{"formula": "(100)-oriented β-TiCu3 surface", "case": "d_slab = 6.4 Å", "xc": "GGA-PBEsol", "N(E) within ~0.2 eV of EF [states/eV per atom]": 1.013}
{"formula": "(0001)-oriented Co2GaGe2 surface", "sg": "P-3m1", "case": "d_slab = 14.1 Å", "xc": "rMS-RPBEl", "N(E) within ~0.2 eV of EF [states/eV per atom]": 0.402}
{"formula": "(110)-oriented ZrAg4 surface", "sg": "I4/m", "case": "d_slab = 9.2 Å", "xc": "r2SCAN meta-GGA", "N(E) within ~0.2 eV of EF [states/eV per atom]": 0.581}
{"formula": "Pd6Zn2B", "case": "(111) film, about 9 Å thick (on the ordered crystal's own axes)", "xc": "v2-sregTM", "remark": "doubtful", "N(E) within ~0.2 eV of EF [states/eV per atom]": 0.257}
{"formula": "(100)-oriented SrMg2PtGe surface", "sg": "I4mm", "case": "d_slab = 4.4 Å", "xc": "r2SCAN+SOC", "remark": "doubtful", "N(E) within ~0.2 eV of EF [states/eV per atom]": 0.435}
{"formula": "(001)-oriented CoCr2Se4 surface", "sg": "C2/m", "case": "d_slab = 16.3 Å", "xc": "SOGGA", "N(E) within ~0.2 eV of EF [states/eV per atom]": 0.679, "spin polarization around the Fermi energy [%]": 31.65, "highest spin magnetic moment among all atomic sites [μB]": 2.979}
{"formula": "Y2ZnIn", "case": "(110) surface slab, thickness ~8 Å, Ga replacing the outermost In atoms", "xc": "HSE06 hybrid DFT", "N(E) within ~0.2 eV of EF [states/eV per atom]": 0.565}
{"formula": "(100)-oriented CaMgIn surface", "sg": "P4/nmm", "case": "d_slab = 4.4 Å", "xc": "GGA-PBEsol", "N(E) within ~0.2 eV of EF [states/eV per atom]": 0.759}
{"formula": "(101)-oriented Nb5Cr4Fe surface", "sg": "P4/mmm", "case": "d_slab = 12.0 Å", "xc": "r2SCAN+rVV10", "N(E) within ~0.2 eV of EF [states/eV per atom]": 0.816, "spin polarization around the Fermi energy [%]": -22.53, "highest spin magnetic moment among all atomic sites [μB]": 3.514}
{"formula": "Y3PtAl3Ge2", "sg": "P-62m", "case": "(10-10) surface, 18.0 Å film", "xc": "r2SCAN+D3(BJ)+SOC", "N(E) within ~0.2 eV of EF [states/eV per atom]": 0.325}
{"formula": "(110)-oriented CrMnCoSi surface", "sg": "F-43m", "case": "d_slab = 4.0 Å", "xc": "WC", "remark": "doubtful: the run may have ended in a false, metastable or unconverged electronic or spin state", "N(E) within ~0.2 eV of EF [states/eV per atom]": 1.196, "spin polarization around the Fermi energy [%]": 7.03, "highest spin magnetic moment among all atomic sites [μB]": 2.912}
{"formula": "NbNi2Al", "sg": "P4/mmm", "case": "(110) surface, 5.9 Å film", "xc": "HISS", "remark": "doubtful", "N(E) within ~0.2 eV of EF [states/eV per atom]": 0.462}
{"formula": "(100)-oriented HfFe4Ge2 surface", "sg": "P4_2/mnm", "case": "d_slab = 6.9 Å", "xc": "r2SCAN meta-GGA", "N(E) within ~0.2 eV of EF [states/eV per atom]": 0.460, "spin polarization around the Fermi energy [%]": -38.01, "highest spin magnetic moment among all atomic sites [μB]": 2.971}
{"formula": "Fe2Co2Al", "sg": "R-3m", "xc": "GGA-PBEsol", "N(E) within ~0.2 eV of EF [states/eV per atom]": 0.569, "spin polarization around the Fermi energy [%]": -23.47, "highest spin magnetic moment among all atomic sites [μB]": 2.396, "magnetocrystalline anisotropy energy (MAE, easy axis positive) [meV per atom]": 0.088, "volumetric magnetocrystalline anisotropy Kmc (positive for easy axis, negative for easy plane) [MJ/m³]": 1.266, "atomic orbital magnetic moment (most magnetic element) [μB]": 0.051}
{"formula": "Ir2CoZn", "sg": "P4mm", "xc": "BEEF-vdW", "N(E) within ~0.2 eV of EF [states/eV per atom]": 0.874, "average vF [10⁵ m/s]": 3.260, "spin polarization around the Fermi energy [%]": -4.21, "highest spin magnetic moment among all atomic sites [μB]": 1.163}
{"formula": "SnGeSe3", "sg": "P-31m", "case": "freestanding sheet, 2-layer", "xc": "DFT-LDA", "N(E) within ~0.2 eV of EF [states/eV per atom]": 0.472}